HSE06 on r2SCAN geometries gives an In atom (bonded to 6 O; 3.07 Å from the defect) at interstitial H (charge -1; as H on metal; nearest metals Zn at 1.7 Å, Zn at 1.8 Å, In at 3.1 Å, In at 3.4 Å and Zn at 3.7 Å) in amorphous InGaZnO4 of low density (5.24 g/cm³) (remark: such values missed their lab check, which had only other elements; a learned potential made the glass; the structure isn't a minimum in HSE06; usually not the lowest form at this charge; includes a lasting rearrangement of the glass) a ¹¹⁵In nuclear quadrupole coupling constant (C_Q) of -157 MHz.